Calculated properties

crystal	space group	system	method	result
CsSe4TlY2	P-6m2	-	DFT-PBEsol	formation energy -1.6 eV/atom
CePtSi	I41md	at p = 4.5 GPa	r2SCAN+rVV10	reflectance at 589 nm 56.31 %; refractive index at 589 nm 2.512; extinction coefficient at 589 nm 3.266; refractive index at 193 nm 1.680; extinction coefficient at 193 nm 2.096
Mg4Pt2SrY	Amm2	-2% uniaxial strain parallel to [100]	HSE03	density of states within about 0.2 eV of the Fermi level 0.506 states/eV per atom
WNi3	Pm-3n	-	TASK	density of states within about 0.2 eV of the Fermi level 0.204 states/eV per atom
MoSeTe3Zr	P3m1	[11-20], [0001] shear strain component = +2.25%	r2SCAN+rVV10	density of states within about 0.4 eV of the Fermi level 0.273 states/eV per atom; energy relative to the unstrained cell 0.377 meV/atom; shear stress 0.190 GPa
Cs2I6LiV	P-3m1	under uniaxial strain of +3% in the [0001] direction, other dimensions fixed	DFT-r2SCAN	density of states within about 0.2 eV of the Fermi level 0.543 states/eV per atom; spin polarisation near the Fermi level 99.96 %; largest spin moment on one atom 2.053 μB; energy relative to the unstrained cell 2.526 meV/atom; uniaxial stress, positive in tension 0.643 GPa
CoNi5	P4/mmm	+1.5% biaxial strain parallel to (001)	optB86b-vdW	magnetic moment 0.8 μB/atom
Ag3BaO6Sr2	C2/m	-	SOGGA	density of states within about 0.4 eV of the Fermi level 0.170 states/eV per atom
LaNd2OSn	P4/mmm	-	DFT-PBEsol	volume 24 Å³/atom
Fe6GeSn	P4/mmm	-	DFT-PBEsol	density of states within about 0.2 eV of the Fermi level 0.820 states/eV per atom; spin polarisation near the Fermi level -28.27 %; largest spin moment on one atom 2.598 μB; magnetocrystalline anisotropy (positive for an easy axis) -0.013 meV/atom; magnetocrystalline anisotropy per volume (positive for an easy axis) -0.173 MJ/m³; orbital moment of the most magnetic element 0.044 μB
Ag5Ge	Amm2	keeping the Ag5Si lattice	DFT-PBEsol	density of states within about 0.2 eV of the Fermi level 0.324 states/eV per atom
O10Pb4Zr3	I4/mmm	-	DFT (LDA)	calculated band gap 2.1 eV